Within r2SCAN meta-GGA, tetragonal YAu4Al8Si in I4/mmm is found to have a small-sphere absorption in water over the 400–700 nm range of 15 μm²/μm³ and a small-sphere absorption in water over the 700–1350 nm range of 7.7 μm²/μm³.
Within r2SCAN meta-GGA, Ta4Co4Ir5 in I4/m is found to have a μ_0M_s of 0.39 T and a degree of spin polarisation at the Fermi energy of -41 %.
Within r2SCAN meta-GGA, triclinic CsRhF4 in P-1 is found to have a ratio of bulk modulus to shear modulus of 2.47, a longitudinal wave velocity of 2.68 km/s, a transverse sound velocity of 1.37 km/s, a v_m of 1.54 km/s, a Debye temperature (Θ_D) of 174 K and a κ_L,min of 0.43 W/m-K.
orthorhombic MgFeB14 in Imma was studied in r2SCAN meta-GGA (remark: With all its spins parallel, the crystal lies 141 meV per spin above this order in r2SCAN, which is far more than in the model. So its spins don't follow the model, and none of these values can be relied on), where its mean Fe spin moment together with the spin it induces in its surroundings equals 3.49 Bohr magnetons.
Within r²SCAN+rVV10, triclinic C10H10Cl6OZr in P-1 is found to have a ⟨q_Bader⟩(Zr) of 2.49 e, a ⟨q_Bader⟩(H) of 0.09 e, a ⟨q_Bader⟩(C) of 0.09 e, a ⟨q_Bader⟩(O) of -1.28 e and a ⟨q_Bader⟩(Cl) of -0.51 e.
orthorhombic KRhGeO4 in Imma was studied in r2SCAN meta-GGA, where its hole effective mass along the b axis equals 1.9 m₀ and its hole eff. mass (a direction) equals 14 m₀.
orthorhombic Mg2Pt2Zn in Immm was studied in r2SCAN meta-GGA, where its D(E_F) equals 0.29 per eV per atom.
LaFe3(BO3)4 in R32 was studied in GW (G₀W₀@r²SCAN), where its theoretical minimum direct energy gap equals 3.76 eV, its theoretical SOC-corrected band gap equals 3.74 eV, its Z(VBM) equals 0.71 and its Z_CBM equals 0.64.
Within r²SCAN+U shifted to the HSE06 gap, Sr2NbVO6 in C2/m is found to have a refractive index for 589 nm light polarised parallel to the b-axis of 2.35, a RI at 589 nm (along a) of 2.45 and a c-axis refractive index at 589 nm of 2.50.
Within r²SCAN shifted to the HSE06 gap, Ga-1212 (Sr2PrCu2GaO7) is found to have a RI at 589 nm (along a) of 1.97, a refractive index for 589 nm light polarised parallel to the b-axis of 2.41 and a c-axis refractive index at 589 nm of 2.38.
NbSb2 in I4/mcm was studied in r2SCAN meta-GGA, where its 450 nm reflectance equals 49 %, its 550 nm reflectance equals 52 %, its 633 nm reflectance equals 50 % and its 650 nm reflectance equals 50 %.
Within r²SCAN+U, monoclinic Cu2CoSiO5 in C2/m is found to have an occupation n_3d per Cu atom of 9.2, a Cu 3d-band center vs. VBM (occupied states) of -2.41 eV, an occupation n_3d per Co atom of 7.2, a Co 3d-band center vs. VBM (occupied states) of -3.23 eV, an occupation n_3p per Si atom of 0.9 and a Si 3p-band center vs. VBM (occupied states) of -5.79 eV.
Within r²SCAN+rVV10, monoclinic Hg2ReO5(OH) in Cm is found to have an energy above hull (E_hull) of 49 meV atom⁻¹, an atomization energy per atom of 3.99 eV per atom, a crystallographic density D_x of 7.39 g/cm3 and a spin-orbit-corrected formation energy per atom of -1.088 eV per atom.
YCuIn in P-62m was studied in r2SCAN meta-GGA, where its occupation n_5p per In atom equals 2.5 and its barycentre of the filled part of the In 5p band referenced to the Fermi energy equals -2.45 eV.
monoclinic K2B2Se7 in C2/c was studied in HSE06 hybrid DFT, where its theoretical minimum direct energy gap equals 2.85 eV and its theoretical SOC-corrected band gap equals 2.70 eV.
rhombohedral SrZrAs2 in R-3m was studied in r²SCAN+rVV10, where its interband imaginary permittivity ε″ at 3 eV equals 5.9 and its interband imaginary permittivity ε″ at 5 eV equals 10.
Within r2SCAN meta-GGA, monoclinic CaHf2Zr3N6 in C2/m is found to have a CIE 1976 lightness of 90, a CIELAB a* (+ red, − green) of -13, a color parameter b* of 64 and a C*_ab of 65.
Within r²SCAN+rVV10, HS2IO8 in P21/c is found to have a ⟨q_Bader⟩(H) of 0.68 e, a ⟨q_Bader⟩(S) of 3.99 e, a ⟨q_Bader⟩(I) of 1.77 e and a ⟨q_Bader⟩(O) of -1.30 e.
SrThBr6 in Pmma was studied in r²SCAN+rVV10, where its C44 equals 9.1 GPa, its C55 equals 6.4 GPa and its C66 equals 23.8 GPa.
monoclinic Tl2Ho2USe6 in C2/m was studied in r²SCAN+rVV10, where its ⟨q_Bader⟩(Tl) equals 0.60 e, its ⟨q_Bader⟩(Ho) equals 1.88 e, its ⟨q_Bader⟩(U) equals 1.98 e and its ⟨q_Bader⟩(Se) equals -1.16 e.
K2CuF8 in C2/m was studied in r2SCAN meta-GGA, where its energy above hull (E_hull) equals 46 meV atom⁻¹, its atomization energy per atom equals 2.92 eV per atom and its crystallographic density D_x equals 2.88 g/cm3.
Within r2SCAN meta-GGA, trigonal LaScZn2Ga2 in P-3m1 is found to have a D(E_F) of 0.54 per eV per atom.
Within r2SCAN meta-GGA, monoclinic CmTa2O7 in C2/m is found to have a D(E_F) of 0.19 per eV per atom.
Mg5InSn3 in P63/mcm was studied in r2SCAN meta-GGA, where its N_5s(E_F) of In in states/(eV·In atom) equals 0.13, its N_5p(E_F) of In in states/(eV·In atom) equals 0.32, its N_5s(E_F) of Sn in states/(eV·Sn atom) equals 0.039 and its N_5p(E_F) of Sn in states/(eV·Sn atom) equals 0.59.
Within r2SCAN meta-GGA, tetragonal Ca4RhP in P4/mmm is found to have a logarithmic volume derivative of the magnetic moment of 0.03 and a B of 42.5 GPa.
Within GW (G₀W₀@r²SCAN), triclinic MnIn(BO3)2 in P-1 is found to have a theoretical minimum direct energy gap of 3.04 eV, a theoretical SOC-corrected band gap of 3.00 eV, a Z(VBM) of 0.72 and a Z_CBM of 0.72.
Within r²SCAN+U, NiTi3V2(PO4)6 in R3 is found to have a site-projected magnetic moment of Ni of 1.73 Bohr magnetons.
Within r2SCAN meta-GGA, Pt2GeSi in Pmc21 is found to have a CIE 1976 lightness of 73, a CIELAB a* (+ red, − green) of 2, a color parameter b* of -5 and a C*_ab of 5.
cubic Zr6Fe7Al16 in Fm-3m was studied in r2SCAN meta-GGA, where its ΔH_f equals -0.4 eV per atom.
Within r2SCAN meta-GGA, trigonal TiTaP2 in P-3m1 is found to have a N(E_F) including spin-orbit coupling of 0.68 per eV per atom and a cohesion energy calculated with SO coupling of 5.80 eV per atom.
monoclinic Cs2AgF3 in C2/c was studied in r²SCAN shifted to the HSE06 gap, where its static refractive index n(0) equals 1.57, its electronic part of the relative permittivity (ε_el) equals 2.45, its RI at 589 nm equals 1.58, its static electronic birefringence equals 0.006, its birefringence at 589 nm equals 0.007 and its Abbe number V_d equals 53.
triclinic VCl3 in P-1 was studied in r²SCAN+U+rVV10, where its magnetization M equals 0.0 Bohr magnetons per atom.